DFT results

Calculations on a (001) slab of Fe (Fm-3m, No. 225) (5.1-Å-thick slab) with DFT (PBEsol) (remark: doubtful) yield a mean distance to the nearest neighbour of 2.368 Å, a distance between the film's outermost nuclei of 3.295 Å and a shortest distance between two atoms of 2.368 Å.
Calculations on a (100) slab of FeB-type TiSi (Pnma, No. 62) (16.3-Å-thick slab) with DFT (PBE) yield a mean distance to the nearest neighbour of 2.472 Å, a distance between the film's outermost nuclei of 14.70 Å and a shortest distance between two atoms of 2.380 Å.
Calculations on the (110) surface of Li2ClF (P4/mmm) (21.2 Å film) with r2SCAN meta-GGA yield a mean distance to the nearest neighbour of 2.110 Å, a distance between the film's outermost nuclei of 20.61 Å and a shortest distance between two atoms of 1.789 Å.
Calculations on a (010) slab of YHfCoNi (Pmc2₁, No. 26) (10.3-Å-thick slab) with DFT (PBE) yield a mean distance to the nearest neighbour of 2.546 Å, a distance between the film's outermost nuclei of 9.290 Å and a shortest distance between two atoms of 2.410 Å.